Simulation summary

DFT (r2SCAN) gives Mg2TaPd9 (P4/mmm, tetragonal) a cell length a of 3.928 angstrom and a length of lattice vector c of 11.84 angstrom.

DFT (r2SCAN) gives MnPdNiGa (I-4m2, tetragonal) a cell length a of 3.924 angstrom, a length of lattice vector c of 6.925 angstrom, a mass per unit volume of 9.026 g cm⁻³, a mean nearest-neighbour (NN) spacing of 2.617 angstrom and a min. internuclear distance of 2.617 angstrom.

DFT (r2SCAN) predicts that Sc substituting for Al (12-fold site) in Fe5Al8 (I-43m, cubic) (on 1 of 16 sublattice sites) has a cell length a of 8.849 angstrom, an average of the 12 shortest interatomic distances from the doping site of 2.737 angstrom and a ΔV_atom/V_atom of 2.832 %.

DFT (r2SCAN) gives a sheet of AsP5 a cell length a of 3.336 angstrom, a unit cell dimension b of 14.37 angstrom and a thickness between the outermost atoms of 2.979 angstrom.

DFT (r2SCAN) predicts that Lu substituting for Sc in ScRuGa5 (P4/mmm, tetragonal) (on 1 of 4 sublattice sites) has a cell length a of 4.221 angstrom, a length of lattice vector c of 6.685 angstrom, an average of the 14 shortest interatomic distances from the doping site of 3.006 angstrom and a ΔV_atom/V_atom of 0.885 %.

DFT (r2SCAN) gives B substituting for C (site 2 of 5) in TaNb9C5 (P3m1, trigonal) (doped with 6.67% boron) a cell length a of 3.134 angstrom, a length of lattice vector c of 24.93 angstrom, an average of the 6 shortest interatomic distances from the doping site of 2.232 angstrom and a ΔV_atom/V_atom of 0.323 %.

DFT (r2SCAN) predicts that PbCd3SSe3 (Pmm2, orthorhombic) has a cell length a of 4.343 angstrom, a unit cell dimension b of 9.093 angstrom and a length of lattice vector c of 6.136 angstrom.

DFT (r2SCAN) gives Zn substituting for In in In4PAs2Sb (I-42m, tetragonal) (on 1 of 16 sublattice sites) a cell length a of 6.126 angstrom, a length of lattice vector c of 12.29 angstrom, an average of the 4 shortest interatomic distances from the doping site of 2.508 angstrom and a ΔV_atom/V_atom of -1.581 %.